DFT results

As1 Br1 Cu2 (P3m1, No. 156), (11-20)-oriented surface, slab thickness = 8.9 Å by PBEsol+SOC → electronic density of states near the Fermi level (within about 0.2 eV) 0.510 states/eV per atom
intermetallic Pt3In2 (P6_3/mmc, No. 194), (0001)-oriented surface, slab thickness = 20.6 Å by PBEsol (remark: doubtful) → electronic density of states near the Fermi level (within about 0.2 eV) 0.321 states/eV per atom